Ta4Nb3Re in P4/mmm, no. 123 / r²SCAN / Bader volume averaged over Ta sites: 17.2 Å^3 / Bader volume averaged over Nb sites: 16.9 Å^3 / Bader volume averaged over Re sites: 20.5 Å^3
Ba3Pd3Ga8 in Immm, no. 71 / r²SCAN / Bader volume averaged over Ba sites: 26.8 Å^3 / Bader volume averaged over Pd sites: 22.8 Å^3 / Bader volume averaged over Ga sites: 20.9 Å^3
In8Ga3Bi2 in C2/m, no. 12 / r²SCAN / Bader volume averaged over In sites: 26.1 Å^3 / Bader volume averaged over Ga sites: 21.6 Å^3 / Bader volume averaged over Bi sites: 34.2 Å^3
Fe2SbSe3 in Pm, no. 6 / r²SCAN / Bader volume averaged over Fe sites: 11.5 Å^3 / Bader volume averaged over Sb sites: 25.2 Å^3 / Bader volume averaged over Se sites: 24.5 Å^3
Cu2PtAl in F-43m, no. 216 / r²SCAN / Bader volume averaged over Cu sites: 11.8 Å^3 / Bader volume averaged over Pt sites: 22.9 Å^3 / Bader volume averaged over Al sites: 5.7 Å^3
AmHP4O12 in P-1, no. 2 / r²SCAN / Bader volume averaged over Am sites: 17.9 Å^3 / Bader volume averaged over H sites: 1.4 Å^3 / Bader volume averaged over P sites: 2.8 Å^3 / Bader volume averaged over O sites: 16.5 Å^3
Ni2AuIn in P4/mmm / r²SCAN / Bader volume averaged over Ni sites: 12.1 Å^3 / Bader volume averaged over Au sites: 18.8 Å^3 / Bader volume averaged over In sites: 14.5 Å^3
EuAl2Se2S2 in Cccm, no. 66 / r2SCAN+rVV10 / Bader volume averaged over Eu sites: 21.3 Å^3 / Bader volume averaged over Al sites: 5.5 Å^3 / Bader volume averaged over Se sites: 35.7 Å^3 / Bader volume averaged over S sites: 32.4 Å^3
La2IrGa3 in Fmmm, no. 69 / r²SCAN / Bader volume averaged over La sites: 22.8 Å^3 / Bader volume averaged over Ir sites: 28.3 Å^3 / Bader volume averaged over Ga sites: 21.9 Å^3
CsAlSi in P4/nmm, no. 129 / r2SCAN+rVV10 / Bader volume averaged over Cs sites: 36.6 Å^3 / Bader volume averaged over Al sites: 9.7 Å^3 / Bader volume averaged over Si sites: 37.7 Å^3
Ca2N2F in C2/c, no. 15 / r²SCAN / Bader volume averaged over Ca sites: 12.9 Å^3 / Bader volume averaged over N sites: 15.3 Å^3 / Bader volume averaged over F sites: 17.3 Å^3
Tl3LaSm2Te6 in C2/m / r2SCAN+rVV10 / Bader volume averaged over Tl sites: 32.3 Å^3 / Bader volume averaged over La sites: 23.6 Å^3 / Bader volume averaged over Sm sites: 20.3 Å^3 / Bader volume averaged over Te sites: 44.8 Å^3
CaInSb in Cmcm, no. 63 / r2SCAN+rVV10 / Bader volume averaged over Ca sites: 15.6 Å^3 / Bader volume averaged over In sites: 29.3 Å^3 / Bader volume averaged over Sb sites: 47.2 Å^3
Zn2CrWO6 in P21/c / r2SCAN+U / Bader volume averaged over Zn sites: 9.1 Å^3 / Bader volume averaged over Cr sites: 7.8 Å^3 / Bader volume averaged over W sites: 9.5 Å^3 / Bader volume averaged over O sites: 11.0 Å^3
CaAgGa2 in Cmcm, no. 63 / r²SCAN / Bader volume averaged over Ca sites: 13.9 Å^3 / Bader volume averaged over Ag sites: 23.3 Å^3 / Bader volume averaged over Ga sites: 21.3 Å^3
Sr2Au3P in Pmm2, no. 25 / r²SCAN / Bader volume averaged over Sr sites: 18.8 Å^3 / Bader volume averaged over Au sites: 28.7 Å^3 / Bader volume averaged over P sites: 24.1 Å^3
YbCrMnP2 in I-4m2, no. 119 / r²SCAN / Bader volume averaged over Yb sites: 15.8 Å^3 / Bader volume averaged over Cr sites: 11.7 Å^3 / Bader volume averaged over Mn sites: 11.9 Å^3 / Bader volume averaged over P sites: 21.8 Å^3
Pd13Al5 in C2/m / r²SCAN / Bader volume averaged over Pd sites: 17.6 Å^3 / Bader volume averaged over Al sites: 6.3 Å^3
Fe5Si in P4/mmm, no. 123 / r²SCAN / Bader volume averaged over Fe sites: 11.4 Å^3 / Bader volume averaged over Si sites: 12.1 Å^3
CaNiSn in C2/m, no. 12 / r²SCAN / Bader volume averaged over Ca sites: 14.9 Å^3 / Bader volume averaged over Ni sites: 19.7 Å^3 / Bader volume averaged over Sn sites: 32.0 Å^3
C12H16Cl2CuN4O8 in P-1, no. 2 / r2SCAN+rVV10 / Bader volume averaged over N sites: 12.2 Å^3 / Bader volume averaged over H sites: 5.2 Å^3 / Bader volume averaged over Cu sites: 10.6 Å^3 / Bader volume averaged over C sites: 9.9 Å^3 / Bader volume averaged over O sites: 16.2 Å^3 / Bader volume averaged over Cl sites: 5.3 Å^3
BaAg2Al3 in C2/m / r²SCAN / Bader volume averaged over Ba sites: 29.4 Å^3 / Bader volume averaged over Ag sites: 30.2 Å^3 / Bader volume averaged over Al sites: 15.7 Å^3
Na2TlRhCl6 in R3 / r2SCAN+rVV10 / Bader volume averaged over Na sites: 9.3 Å^3 / Bader volume averaged over Tl sites: 31.2 Å^3 / Bader volume averaged over Rh sites: 13.4 Å^3 / Bader volume averaged over Cl sites: 30.9 Å^3
C13H15N5O2S in P-1, no. 2 / r2SCAN+rVV10 / Bader volume averaged over C sites: 8.6 Å^3 / Bader volume averaged over H sites: 5.9 Å^3 / Bader volume averaged over O sites: 15.5 Å^3 / Bader volume averaged over N sites: 14.3 Å^3 / Bader volume averaged over S sites: 31.1 Å^3